Calculated properties

Within r2SCAN+rVV10, AlMe3 adsorbed on amorphous Al2O3 with 7.2 OH per nm² (coverage 0.90 × 10¹⁴ cm⁻², molecular state) (remark: one small patch, and a learned potential made the glass; the surface is metastable, as it has a lower form; at best metastable, as a reacted form is lower in r2SCAN+rVV10; a bond of the surface opens) is found to have a d_min(Al_ads-O_surf) of 1.90 Å and a maximum adsorption-induced Al–C bond length change of 0.041 Å.